First-principles data

Formula; Space group; Case; Theory; Remark; Result; experimental value
delta-Al3Ni2; -; -; SevenNet-0 (machine-learned potential); -; formation energy -0.63 eV atom⁻¹; formation enthalpy -282.4 kJ/mol (hexagonal, 298 K)
Ti4Mo2AlSn; R-3m; -; DFT (PBE); -; density of electronic states g(E) within roughly 0.4 eV on either side of the Fermi level 0.639 states/eV per atom; -
Sr5P3O12; P-1; -; DFT (PBEsol); doubtful; formation energy -2.53 eV atom⁻¹; -
Hf4ZnSn; C2/m; (010) surface, 3.6 Å film; DFT (PBEsol); -; "mean nearest-neighbour (NN) spacing 2.811 angstrom; distance between the top and bottom atomic planes of the slab 1.964 angstrom; minimum nearest-neighbour distance 2.780 angstrom"; -
SnGe9; Cm; P_Ge (site 8 of 9), 1 in 27; PET-OMat-S (machine-learned potential); -; energy of substitution 0.27 eV; -
In3GaO6; R3; Hg_Ga, 1 in 4; DFT (LDA); -; energy of substitution 5.71 eV; -
WMoS3Se; P3m1; neutral V_Se, 24-atom cell; HSE06@PBE; -; "computed largest gap near EF 0.814 eV; computed energy gap between occupied and unoccupied states 0.814 eV"; -
In3Ga3As5Sb; P3m1; -; AM05; -; computed energy gap between occupied and unoccupied states 0.000 eV; -
In2Ga2SSe3; P3m1; Zn_Ga (site 2 of 2), 1 in 8; SevenNet-l3i5+D3(BJ) (machine-learned potential); -; energy of substitution 0.44 eV; -
Zr6C5N; P-31m; -; DFT (r2SCAN); doubtful: it includes the strain energy of another functional's geometry; energy relative to the composition-weighted average of ZrN and ZrC in their P63/mmc forms 9.794 meV/atom; -
laurionite-type HPbOBr(100); -; 3.6 Å film; DFT (PBEsol); -; E_vac − E_VBM 5.96 eV; -
Sb3As5O12; P1; -; B3LYP; -; computed bandgap energy 4.80 eV; -